At the LAK ΔSCF on r²SCAN geometries level, a metal with a share of the trapped electrons at interstitial H (charge -1; with two electrons trapped on metals) in amorphous InGaZnO4 of low density (5.53 g/cm³) (remark: not checked against measurements; a learned potential made the glass; without the cell's charged background, about 0.2 eV higher per unit of positive charge; some sites may ionize in a larger cell; some sites aren't minima in HSE06; most sites include a lasting rearrangement of the glass; most sites are probably less stable than at charge +1) shows a mean In 3d core-level binding-energy shift over 38 In sites (relative to the In mean in the defect-free film) of -0.33 eV, an In 3d binding energy minus its mean value in the defect-free film (minimum over 38 In sites) of -0.86 eV, an In 3d core-level binding energy shift relative to the In average in the defect-free film (maximum over 38 sites where the atom is In) of 0.42 eV, a mean In 3d core-level binding-energy shift over the 10 sites bonded to 3 O (relative to the In mean in the defect-free film) of -0.32 eV, a mean In 3d core-level binding-energy shift over the 22 sites bonded to 4 O (relative to the In mean in the defect-free film) of -0.35 eV and a mean In 3d core-level binding-energy shift over the 5 sites bonded to 5 O (relative to the In mean in the defect-free film) of -0.29 eV.